the reaction Ir(acac)3* → Ir(acac)2* + acac* on Ir(111) precovered with 1.9 acac per nm², 1.61 nm² cell, acac: acetylacetonate
functional: harmonic transition-state theory on RPBE//rev-vdW-DF2
remark: the barrier may be too high, as the path starts above the reactants' lowest state; DFT didn't follow the whole path; may be too fast, as any rise to the separated fragments isn't counted
log10 of the reactive sticking coefficient at 300 °C, neglecting site blocking by the layer: -67.1

reaction Mo(CH2CHCH2)Cp(CO)2* → MoCp(CO)2* + CH2CHCH2* on Mo(110) precovered with 1.7 (Cp) per nm², in-plane cell area 1.75 nm²
functional: harmonic transition-state theory on RPBE//rev-vdW-DF2
remark: no saddle, as the path falls straight to the products; may be too fast, as any rise to the separated fragments isn't counted
log10 of the reactive sticking coefficient at 300 °C, neglecting site blocking by the layer: 0.0

H-transfer step from adsorbed BH2OH to the Ru(0001) surface, BH2OH* → BHOH* + H*
functional: harmonic transition-state theory on r2SCAN+rVV10//rev-vdW-DF2
remark: the same calculation in rev-vdW-DF2 missed its lab check on barriers
log10 of the reaction probability per gas-surface collision at 300 °C: 0.0

reaction Rh(cod)(Cp)* → Rh(cyclo[CH2CH2CHCHCH2CHCHCH])(Cp)* + H* on Rh(111) precovered with 7.6 O per nm², 1.57 nm² cell, cod: 1,5-cyclooctadiene
functional: harmonic transition-state theory on optB88-vdW//rev-vdW-DF2
remark: the same calculation in rev-vdW-DF2 missed its lab check on clean surfaces' barriers; the layer rearranges into a higher form than its reference, and a lower one may exist; the search may have missed a lower arrangement of the layer; any barrier to entering the layer is left out; may be too fast, as any rise to the separated fragments isn't counted
log10 of the reactive sticking coefficient at 300 °C, neglecting site blocking by the layer: 0.0

the reaction Al(C2H5)3* → Al(C2H5)2* + C2H5* on Al-terminated θ-CuAl2(001) precovered with 2.2 acac per nm², 1.83 nm² cell, acac: acetylacetonate
functional: harmonic transition-state theory on r2SCAN+rVV10//rev-vdW-DF2
remark: the same calculation in rev-vdW-DF2 missed its lab check on clean surfaces' barriers; the layer has a lower arrangement that the search missed; the surface itself rearranges; the layer rearranges into a higher form than its reference, and a lower one may exist; only an estimate, as no saddle converged; may be too fast, as any rise to the separated fragments isn't counted
log10 of the reactive sticking coefficient at 300 °C, neglecting site blocking by the layer: -4.1